trigonal TlSn2Te3 (thallium tin telluride) [No. 164] was studied in r2SCAN meta-GGA, where its mean surface energy of the equilibrium shape equals 0.21 J/m², its share of the equilibrium shape on its main form of face equals 52 %, its flatness of the equilibrium shape equals 1.144, its elongation of the equilibrium shape equals 1, its sphericity of the equilibrium shape equals 0.92 and its formation energy of a 5 nm particle equals -0.231 eV per atom.

Within r2SCAN meta-GGA, tetragonal NbMn2Pd9 intermetallic [No. 123] is found to have a mean surface energy of the equilibrium shape of 1.641 J/m², a flatness of the equilibrium shape of 1.13, a sphericity of the equilibrium shape of 0.93 and a formation energy of a 5 nm particle of -0.187 eV per atom.

Within DFT (PBEsol), monoclinic Sc5Se8 (scandium selenide) [No. 12] is found to have a mean surface energy of the equilibrium shape of 0.46 J/m², a share of the equilibrium shape on its main form of face of 25 %, a flatness of the equilibrium shape of 1.12, an elongation of the equilibrium shape of 1.06, a sphericity of the equilibrium shape of 0.93 and a formation energy of a 5 nm particle of -1.506 eV per atom.

tetragonal TaFePd6 intermetallic [No. 123] was studied in r2SCAN meta-GGA, where its mean surface energy of the equilibrium shape equals 1.85 J/m², its flatness of the equilibrium shape equals 1.15, its elongation of the equilibrium shape equals 1 and its formation energy of a 5 nm particle equals -0.102 eV per atom.

orthorhombic Si2Te [No. 59] was studied in optB86b-vdW, where its mean surface energy of the equilibrium shape equals 0.50 J/m², its share of the equilibrium shape on its main form of face equals 50 %, its flatness of the equilibrium shape equals 2.233, its elongation of the equilibrium shape equals 1.44, its sphericity of the equilibrium shape equals 0.78 and its formation energy of a 5 nm particle equals 0.209 eV per atom.

Within r2SCAN meta-GGA, V2Sb [Pmmn] is found to have a mean surface energy of the equilibrium shape of 1.13 J/m², a share of the equilibrium shape on its main form of face of 39 %, a flatness of the equilibrium shape of 1.28, an elongation of the equilibrium shape of 1.35, a sphericity of the equilibrium shape of 0.89 and a formation energy of a 5 nm particle of -0.063 eV per atom.

Ruddlesden-Popper Sr2TiO4 was studied in r2SCAN meta-GGA, where its mean surface energy of the equilibrium shape equals 0.956 J/m², its share of the equilibrium shape on its main form of face equals 38 %, its flatness of the equilibrium shape equals 1.24, its elongation of the equilibrium shape equals 1, its sphericity of the equilibrium shape equals 0.88 and its formation energy of a 5 nm particle equals -3.235 eV per atom.

Within r2SCAN meta-GGA, tetragonal Zr2Zn2Al intermetallic [No. 139] is found to have a mean surface energy of the equilibrium shape of 1.567 J/m², a share of the equilibrium shape on its main form of face of 31 %, a flatness of the equilibrium shape of 1.11, an elongation of the equilibrium shape of 1, a sphericity of the equilibrium shape of 0.93 and a formation energy of a 5 nm particle of -0.133 eV per atom.

InSb (indium antimonide) was studied in r2SCAN+rVV10, where its mean surface energy of the equilibrium shape equals 0.568 J/m², its flatness of the equilibrium shape equals 1, its elongation of the equilibrium shape equals 1, its sphericity of the equilibrium shape equals 0.94 and its formation energy of a 5 nm particle equals -0.043 eV per atom.

MgRuO4 [Cmmm] was studied in r2SCAN meta-GGA, where its mean surface energy of the equilibrium shape equals 0.84 J/m², its share of the equilibrium shape on its main form of face equals 26.7 %, its flatness of the equilibrium shape equals 1.03, its elongation of the equilibrium shape equals 1.04, its sphericity of the equilibrium shape equals 0.93 and its formation energy of a 5 nm particle equals -1.477 eV per atom.

Hf3TaRu4 [Im-3m] was studied in r2SCAN meta-GGA, where its mean surface energy of the equilibrium shape equals 2.39 J/m², its flatness of the equilibrium shape equals 1, its elongation of the equilibrium shape equals 1, its sphericity of the equilibrium shape equals 0.95 and its formation energy of a 5 nm particle equals -0.421 eV per atom.

rhombohedral MnFe6Ga6 intermetallic [No. 166] was studied in r2SCAN meta-GGA, where its mean surface energy of the equilibrium shape equals 1.40 J/m², its share of the equilibrium shape on its main form of face equals 40 %, its flatness of the equilibrium shape equals 1, its elongation of the equilibrium shape equals 1.06, its sphericity of the equilibrium shape equals 0.94 and its formation energy of a 5 nm particle equals 0.092 eV per atom.